Computed values

* CsPH2 (Cmcm): derived from G0W0 with the Bethe-Salpeter equation (from r²SCAN) theoretical abs(Eg,opt − 3.1 eV) 0.08 eV
* RbPH2 (P21/m): derived from G0W0 with the Bethe-Salpeter equation (from r²SCAN) theoretical abs(Eg,opt − 3.1 eV) 0.19 eV